DFT results

Ca2Ge7O16 (space group P-4b2) by r2SCAN with spin–orbit coupling -> r²SCAN energy gap with spin-orbit interaction 3.85 eV [lab value: optical gap = 5.5 eV (powder, diffuse reflectance)]
AuAg₂Cu (space group P4mm, tetragonal) by r²SCAN -> interband part of Im ε(ω) at a photon energy of 0.5 eV 33, interband part of Im ε(ω) at a photon energy of 0.75 eV 20, interband part of Im ε(ω) at a photon energy of 1 eV 7.7, interband part of Im ε(ω) at a photon energy of 1.25 eV 3.6, interband part of Im ε(ω) at a photon energy of 1.5 eV 2.0, interband part of Im ε(ω) at a photon energy of 2 eV 2.1
KGeH₂ (space group P1, triclinic) by r²SCAN -> n(K 3p) per atom summed over filled states 6.0, mean energy of the filled potassium 3p states measured from the valence band edge -14.21 eV, n(Ge 4s) per atom summed over filled states 1.5, mean energy of the filled germanium 4s states measured from the valence band edge -7.30 eV, n(Ge 4p) per atom summed over filled states 2.9, mean energy of the filled germanium 4p states measured from the valence band edge -2.06 eV
potassium tetrafluoroargentate (KAgF₄) (space group I4/mcm, tetragonal) by r2SCAN shifted to the HSE06 gap -> direct absorption onset at α = 1 μm⁻¹ 4.29 eV, calculated blueshift of the absorption onset from the bandgap 0.43 eV, direct absorption onset at α = 10 μm⁻¹ 5.26 eV, direct-transition absorption coefficient α(589 nm) 0.00 per μm, photovoltaic efficiency limit of a 0.5 μm film from direct optical transitions 0.0 %